First-principles data

Crystal; Space group; Theory; Remark; Hole eff. mass (directional harmonic avg.) [m0]
CaAl₂Se₃S; #37; DFT (LDA); -; 0.636
Rb₃AuI₂; #71; LAK; -; 3.712
InGaAl₄N₆; #156; DFT (r2SCAN); -; 0.803
CsSiH₂; #5; optB88-vdW; doubtful; 5.733
Al₆P₂AsSb₃; #156; r2SCAN+D3(BJ); -; 0.298
CuSiAsS; #160; DFT (r2SCAN); -; 0.381
ordered K₁.₅Na₀.₅S₂O₅; #6; BLYP; doubtful; 8.487
RbPbSbBr₆; #149; DFT (PBEsol); doubtful; 3.339
BeCdGeO4; I-4; r2SCAN+D3(BJ); -; 1.920
SrPbHgO2ICl; Cm; mBJ; doubtful; 1.173
KMgTlF₄; #107; DFT (r2SCAN); -; 1.112
Cs4BeBi2; R-3m; v2-sregTM; -; 1.349
SnSi3GeO9; C2; HISS; doubtful; 3.398
Mg₃BN₃ (magnesium boronitride); #123; MS-PBEl; doubtful; 0.956
AlNbO₄ (aluminium niobate); #13; DFT (r2SCAN); doubtful; 2.025
BaMg₃O₄; #65; r2SCAN+rVV10; doubtful; 1.054